DFT results

[DFT-PBEsol] L12 Ni₃Ge: electron-phonon resistivity at 300 K = 36.2 μΩ·cm
[DFT-r2SCAN] La2Dy3Pt4 [P21/c]: electron-phonon resistivity at 300 K = 161.4 μΩ·cm
[DFT-r2SCAN] Sm₂Pd₄Ga₃ [Cmce, #64]: electron-phonon resistivity at 300 K = 93.1 μΩ·cm
[DFT-r2SCAN] YAgIn2 [I4/mmm]: electron-phonon resistivity at 300 K = 17.3 μΩ·cm
[DFT-r2SCAN] CaZnGe [P6₃/mmc, #194]: electron-phonon resistivity at 300 K = 61.7 μΩ·cm
[DFT-PBEsol] ScTi2N2 [Immm]: electron-phonon resistivity at 300 K = 21.1 μΩ·cm
[DFT-r2SCAN] V₃GeC [Cmcm, #63]: electron-phonon resistivity at 300 K = 51.5 μΩ·cm
[DFT-r2SCAN] Zr₄CuGe [P4/mcc, #124]: electron-phonon resistivity at 300 K = 104.1 μΩ·cm
[DFT-PBEsol] Ti₃GaN [Cmcm, #63]: electron-phonon resistivity at 300 K = 27.9 μΩ·cm
[DFT-r2SCAN] RhPdSn [Pnma, #62]: electron-phonon resistivity at 300 K = 28.0 μΩ·cm
[DFT-r2SCAN] Er₄Os₇Ge₆ [Im3̄m, #229]: electron-phonon resistivity at 300 K = 109.7 μΩ·cm
[DFT-r2SCAN] Hf₅O₂N₅ [C2/m, #12]: electron-phonon resistivity at 300 K = 50.4 μΩ·cm
[DFT-PBEsol] CaPb6Sn2 [Immm]: electron-phonon resistivity at 300 K = 66.3 μΩ·cm
[DFT-r2SCAN] YNi₂Ga₅ [Immm, #71]: electron-phonon resistivity at 300 K = 14.9 μΩ·cm
[DFT-r2SCAN] Pr₂Au₃In₅ [Cmc2₁, #36]: electron-phonon resistivity at 300 K = 65.4 μΩ·cm
[DFT-PBEsol] SrNiAl₄ [Pmma, #51]: electron-phonon resistivity at 300 K = 26.9 μΩ·cm